HfO2 (Pca21), F on O's site next to a vacancy of O, charge 0, spin 1/2, on the O site with 3 Hf at a mean 2.10 Å and the O site with 4 Hf at a mean 2.18 Å, about C1 symmetry, nucleus: F with 3 Hf at 2.13 to 2.33 Å, part of the defect, 2.33 Å from the atom with the most spin by HSE06 (remark: the electron may be partly the host's own) => atomic spin population (Voronoi partitioning) 0.054 electrons, s-projected spin magnetization within the atom's PAW sphere 0.001 electrons, N$_p$↑ − N$_p$↓ in the atom's PAW sphere 0.008 electrons
4H-SiC (P6$_3$mc), S–O complex (S$_{\mathrm{C}}$–O$_{\mathrm{i}}$), 4H polytype, charge +1, spin 1/2, on the quasi-cubic site of C, about C1 symmetry, nucleus: C with 4 Si at 1.87 to 1.89 Å, 2.75 Å from the atom with the most spin by r²SCAN on HSE06 geometries (remark: this charge is never the stable one) => atomic spin population (Voronoi partitioning) 0.043 electrons